α′-B₂CaH₈ by DFT (r2SCAN) -> density-of-states mass of conduction electrons 1.4 m0, effective density of states in the conduction band at 300 K 4.2e+19 cm^-3, energy distance from the lowest conduction band to the next 0.05 eV, effective mass of holes 1.9 m0, mdh* 2.9 m0, valence-band effective DOS at 300 K 1.2e+20 cm^-3
Ag₆S₈TaV [P4̄m2] by r2SCAN+rVV10 -> density-of-states mass of conduction electrons 8.9 m0, effective density of states in the conduction band at 300 K 6.7e+20 cm^-3, energy distance from the lowest conduction band to the next 0.00 eV, effective mass of holes 0.82 m0, mdh* 2.0 m0, valence-band effective DOS at 300 K 7.2e+19 cm^-3
Cl₆GeTlV [P312] by r2SCAN+U+rVV10 -> density-of-states mass of conduction electrons 4.1 m0, effective density of states in the conduction band at 300 K 2.1e+20 cm^-3, energy distance to the next-lowest conduction band with the same spin orientation 1.51 eV, energy of the opposite-spin conduction band minimum above the CBM 1.45 eV, effective mass of holes 2.6 m0, mdh* 3.5 m0
BaPdTe [P6₃/mmc] by r2SCAN+rVV10 -> density-of-states mass of conduction electrons 1.4 m0, effective density of states in the conduction band at 300 K 4.1e+19 cm^-3, energy distance from the lowest conduction band to the next 0.13 eV, effective mass of holes 0.20 m0, mdh* 0.40 m0, valence-band effective DOS at 300 K 6.4e+18 cm^-3
CsIO4 [Pnma] by DFT (r2SCAN) -> density-of-states mass of conduction electrons 0.78 m0, effective density of states in the conduction band at 300 K 1.7e+19 cm^-3, energy distance from the lowest conduction band to the next 0.23 eV, effective mass of holes 14 m0, mdh* 16 m0, valence-band effective DOS at 300 K 1.6e+21 cm^-3
AlCoF₆Li [P4₂nm] by r2SCAN+U -> density-of-states mass of conduction electrons 46 m0, effective density of states in the conduction band at 300 K 7.9e+21 cm^-3, energy distance to the next-lowest conduction band with the same spin orientation 0.00 eV, mdh* 34 m0, valence-band effective DOS at 300 K 4.9e+21 cm^-3, splitting between the top valence band and the next same-spin band 0.00 eV
BBr₂KO₃Zn₂ [R32] by DFT (r2SCAN) -> density-of-states mass of conduction electrons 0.45 m0, effective density of states in the conduction band at 300 K 7.5e+18 cm^-3, energy distance from the lowest conduction band to the next 2.35 eV, effective mass of holes 2.4 m0, mdh* 5.8 m0, valence-band effective DOS at 300 K 3.5e+20 cm^-3
Cl₆LiTcTl [P3̄1c] by r2SCAN+rVV10 -> density-of-states mass of conduction electrons 9.4 m0, effective density of states in the conduction band at 300 K 7.2e+20 cm^-3, energy distance to the next-lowest conduction band with the same spin orientation 0.00 eV, effective mass of holes 2.8 m0, mdh* 3.1 m0, valence-band effective DOS at 300 K 1.4e+20 cm^-3
GaNbO₅Pb [C2/c] by DFT (r2SCAN) -> density-of-states mass of conduction electrons 1.9 m0, effective density of states in the conduction band at 300 K 6.7e+19 cm^-3, energy distance from the lowest conduction band to the next 0.02 eV, effective mass of holes 0.74 m0, mdh* 0.83 m0, valence-band effective DOS at 300 K 1.9e+19 cm^-3
HfI₆Ru [P3̄1m] by r2SCAN+rVV10 -> density-of-states mass of conduction electrons 2.8 m0, effective density of states in the conduction band at 300 K 1.2e+20 cm^-3, energy distance from the lowest conduction band to the next 0.10 eV, effective mass of holes 7.3 m0, mdh* 20 m0, valence-band effective DOS at 300 K 2.3e+21 cm^-3
NaSmCoWO6 [P21] by r2SCAN+U -> density-of-states mass of conduction electrons 6.7 m0, effective density of states in the conduction band at 300 K 4.3e+20 cm^-3, energy distance to the next-lowest conduction band with the same spin orientation 0.04 eV, effective mass of holes 5.4 m0, mdh* 4.9 m0, valence-band effective DOS at 300 K 2.7e+20 cm^-3
Mo₄O₁₅Y₂ [P2₁/c] by DFT (r2SCAN) -> density-of-states mass of conduction electrons 3.4 m0, effective density of states in the conduction band at 300 K 1.6e+20 cm^-3, energy distance from the lowest conduction band to the next 0.03 eV, effective mass of holes 12 m0, mdh* 12 m0, valence-band effective DOS at 300 K 1.1e+21 cm^-3
Cs₂Ge₂O₇Sn₂ [P3̄m1] by DFT (r2SCAN) -> density-of-states mass of conduction electrons 1.1 m0, effective density of states in the conduction band at 300 K 3e+19 cm^-3, energy distance from the lowest conduction band to the next 1.78 eV, effective mass of holes 4.2 m0, mdh* 9.0 m0, valence-band effective DOS at 300 K 6.8e+20 cm^-3
Na2Cu(AsO4)(CO3) [P21/m] by DFT (r2SCAN) -> density-of-states mass of conduction electrons 12 m0, effective density of states in the conduction band at 300 K 1e+21 cm^-3, energy distance to the next-lowest conduction band with the same spin orientation 0.00 eV, mdh* 22 m0, valence-band effective DOS at 300 K 2.6e+21 cm^-3, splitting between the top valence band and the next same-spin band 0.00 eV
C28H46Li2N4 [P-1] by r2SCAN+rVV10 -> density-of-states mass of conduction electrons 19 m0, effective density of states in the conduction band at 300 K 2e+21 cm^-3, energy distance from the lowest conduction band to the next 0.00 eV, effective mass of holes 30 m0, mdh* 12 m0, valence-band effective DOS at 300 K 1e+21 cm^-3
Ca₂Cl₅Rb [Immm] by r2SCAN+rVV10 -> density-of-states mass of conduction electrons 0.95 m0, effective density of states in the conduction band at 300 K 2.3e+19 cm^-3, energy distance from the lowest conduction band to the next 0.46 eV, effective mass of holes 8.6 m0, mdh* 10 m0, valence-band effective DOS at 300 K 7.9e+20 cm^-3
Br₄Cl₂K₂Ru [C2/m] by r2SCAN+rVV10 -> density-of-states mass of conduction electrons 11 m0, effective density of states in the conduction band at 300 K 9.4e+20 cm^-3, energy distance to the next-lowest conduction band with the same spin orientation 0.00 eV, effective mass of holes 2.5 m0, mdh* 3.9 m0, valence-band effective DOS at 300 K 1.9e+20 cm^-3
CoKN₃Np [P1̄] by DFT (r2SCAN) -> density-of-states mass of conduction electrons 3.2 m0, effective density of states in the conduction band at 300 K 1.4e+20 cm^-3, energy distance to the next-lowest conduction band with the same spin orientation 0.22 eV, effective mass of holes 1.0 m0, mdh* 3.3 m0, valence-band effective DOS at 300 K 1.5e+20 cm^-3
PbReO4Cl [Pmn21] by DFT (r2SCAN) -> density-of-states mass of conduction electrons 13 m0, effective density of states in the conduction band at 300 K 1.2e+21 cm^-3, energy distance from the lowest conduction band to the next 0.00 eV, effective mass of holes 3.3 m0, mdh* 4.0 m0, valence-band effective DOS at 300 K 2e+20 cm^-3
SeSr₂Te [R3m] by r2SCAN+rVV10 -> density-of-states mass of conduction electrons 1.3 m0, effective density of states in the conduction band at 300 K 3.7e+19 cm^-3, energy distance from the lowest conduction band to the next 1.56 eV, effective mass of holes 1.1 m0, mdh* 1.8 m0, valence-band effective DOS at 300 K 6.1e+19 cm^-3
hexagonal BN by r2SCAN+rVV10 -> density-of-states mass of conduction electrons 0.90 m0, effective density of states in the conduction band at 300 K 2.1e+19 cm^-3, energy distance from the lowest conduction band to the next 2.32 eV, effective mass of holes 1.3 m0, mdh* 6.4 m0, valence-band effective DOS at 300 K 4.1e+20 cm^-3
CoO₂₄P₆Ta₃ [P1] by r2SCAN+U -> density-of-states mass of conduction electrons 11 m0, effective density of states in the conduction band at 300 K 9.4e+20 cm^-3, energy distance to the next-lowest conduction band with the same spin orientation 0.16 eV, energy of the opposite-spin conduction band minimum above the CBM 2.29 eV, effective mass of holes 17 m0, mdh* 14 m0
O₆TaVZr [P4₂nm] by r2SCAN+U -> density-of-states mass of conduction electrons 5.1 m0, effective density of states in the conduction band at 300 K 2.9e+20 cm^-3, energy distance to the next-lowest conduction band with the same spin orientation 0.01 eV, effective mass of holes 16 m0, mdh* 10 m0, valence-band effective DOS at 300 K 8.3e+20 cm^-3
AgAuK₂O₄ [Amm2] by DFT (r2SCAN) -> density-of-states mass of conduction electrons 1.7 m0, effective density of states in the conduction band at 300 K 5.5e+19 cm^-3, energy distance from the lowest conduction band to the next 1.15 eV, effective mass of holes 2.9 m0, mdh* 4.7 m0, valence-band effective DOS at 300 K 2.6e+20 cm^-3
C4HBr2NO2 [P21/c] by r2SCAN+rVV10 -> density-of-states mass of conduction electrons 9.9 m0, effective density of states in the conduction band at 300 K 7.8e+20 cm^-3, energy distance from the lowest conduction band to the next 0.00 eV, effective mass of holes 2.7 m0, mdh* 4.4 m0, valence-band effective DOS at 300 K 2.3e+20 cm^-3
InSb4F13 [I-4] by DFT (r2SCAN) -> density-of-states mass of conduction electrons 1.4 m0, effective density of states in the conduction band at 300 K 4.2e+19 cm^-3, energy distance from the lowest conduction band to the next 0.32 eV, effective mass of holes 15 m0, mdh* 11 m0, valence-band effective DOS at 300 K 9.4e+20 cm^-3
NdO₃Ti [Pnma] by r2SCAN+U -> density-of-states mass of conduction electrons 1.7 m0, effective density of states in the conduction band at 300 K 5.4e+19 cm^-3, energy distance to the next-lowest conduction band with the same spin orientation 0.19 eV, energy of the opposite-spin conduction band minimum above the CBM 0.50 eV, effective mass of holes 7.6 m0, mdh* 8.2 m0
O₉Pb₂V₃ [Cc] by r2SCAN+U -> density-of-states mass of conduction electrons 5.5 m0, effective density of states in the conduction band at 300 K 3.2e+20 cm^-3, energy distance to the next-lowest conduction band with the same spin orientation 0.11 eV, effective mass of holes 22 m0, mdh* 8.2 m0, valence-band effective DOS at 300 K 5.9e+20 cm^-3
Li2ZrCl6 [P-31c] by r2SCAN+rVV10 -> density-of-states mass of conduction electrons 12 m0, effective density of states in the conduction band at 300 K 1e+21 cm^-3, energy distance from the lowest conduction band to the next 0.00 eV, effective mass of holes 1.7 m0, mdh* 3.6 m0, valence-band effective DOS at 300 K 1.7e+20 cm^-3
F₅GeSb [P1] by r2SCAN+rVV10 -> density-of-states mass of conduction electrons 4.7 m0, effective density of states in the conduction band at 300 K 2.6e+20 cm^-3, energy distance from the lowest conduction band to the next 0.19 eV, effective mass of holes 5.5 m0, mdh* 5.1 m0, valence-band effective DOS at 300 K 2.9e+20 cm^-3
Ca₂MnN₃ [C2/c] by DFT (r2SCAN) -> density-of-states mass of conduction electrons 1.9 m0, effective density of states in the conduction band at 300 K 6.5e+19 cm^-3, energy distance to the next-lowest conduction band with the same spin orientation 0.07 eV, effective mass of holes 2.6 m0, mdh* 2.9 m0, valence-band effective DOS at 300 K 1.3e+20 cm^-3
AlO₁₂Tc₃ [R3c] by DFT (r2SCAN) -> density-of-states mass of conduction electrons 9.0 m0, effective density of states in the conduction band at 300 K 6.7e+20 cm^-3, energy distance from the lowest conduction band to the next 0.00 eV, effective mass of holes 9.0 m0, mdh* 15 m0, valence-band effective DOS at 300 K 1.4e+21 cm^-3